Compound & Symmetry & System & Theory & Remark & Defect formation enthalpy ΔH$_f$ [eV] \\
\hline
hexagonal perovskite Ba$_5$Ta$_4$O$_{15}$ & - & neutral barium vacancy (V$_{Ba}$), Wyckoff 2d, x = 1/3, y = 2/3, z = 0.21, barium-rich growth & r2SCAN & - & 9.78 \\
Heusler Ni$_2$TiGa & - & neutral nickel vacancy (V$_{Ni}$), Ni-rich chemical potentials & r2SCAN & - & 0.74 \\
Ba$_2$Mg$_3$AgGe$_4$ & P$\bar{4}$m2, tetragonal & neutral magnesium vacancy (V$_{Mg}$), Wyckoff site 2g, x = 0, y = 0.5, z = 0.63, magnesium-rich environment & r2SCAN & - & 0.87 \\
Li2Ta4O11 & R-3c & neutral O vacancy, site 12c at 0 0 0.09, O-rich & r2SCAN & - & 5.00 \\
NbPdSi & Pnma, orthorhombic & neutral niobium vacancy (V$_{Nb}$), Nb-rich chemical potentials & r2SCAN & - & 2.34 \\
Ca$_2$ZnAsP & Cmc2$_1$, orthorhombic & neutral calcium vacancy (V$_{Ca}$), Wyckoff position 4a at (0, 0.03, 0), Ca-rich limit & r2SCAN & - & 4.21 \\
A15 Nb$_3$Sb & - & neutral antimony vacancy (V$_{Sb}$), Sb-rich chemical potentials & r2SCAN & ends as Nb on Sb's site beside a vacancy of Nb & 4.40 \\
C2H10Ce2F10N2 & C2/c & neutral F vacancy, site 8f at 0.18 0.18 1.0, F-rich & r2SCAN+rVV10 & - & 2.37 \\
Cu$_2$GaAlO$_4$ & P$\bar{3}$m1, trigonal & neutral gallium vacancy (V$_{Ga}$), Ga-rich chemical potentials & r2SCAN & - & 5.78 \\
Y$_3$RhIn$_5$ & P$\bar{6}$2m, hexagonal & neutral indium vacancy (V$_{In}$), Wyckoff 2d, x = 1/3, y = 2/3, z = 0.5, indium-rich growth & r2SCAN & - & 1.75 \\
15R-BaMnO$_3$ & R$\bar{3}$m, rhombohedral & neutral oxygen vacancy (V$_{O}$), Wyck. 18h, x/a = 0.15, y/b = 0.85, z/c = 0.6, O-rich chemical potentials & r2SCAN+U & - & 2.48 \\
CdO & I4/mcm, tetragonal & neutral cadmium vacancy (V$_{Cd}$), Cd-rich chemical potentials & r2SCAN & - & 4.37 \\
CaRuGa$_2$ & Pnma, orthorhombic & neutral ruthenium vacancy (V$_{Ru}$), Ru-rich chemical potentials & r2SCAN & - & 1.18 \\
CeHf$_3$O$_8$ & P$\bar{1}$, triclinic & neutral hafnium vacancy (V$_{Hf}$), 2i, frac. coords. 0.22 0.71 0.48, μ_Hf at the Hf-rich limit & r2SCAN & - & 14.38 \\
SrBiS$_2$F & P4/nmm, tetragonal & neutral bismuth vacancy (V$_{Bi}$), Bi-rich chemical potentials & r2SCAN+rVV10 & ends as S on Bi's site beside a vacancy of S & 2.81 \\
Ti$_3$SnO$_8$ & Immm, orthorhombic & neutral titanium vacancy (V$_{Ti}$), Wyck. 4f, frac. coords [0.25, 0.5, 0], Ti-rich regime & r2SCAN & - & 14.16 \\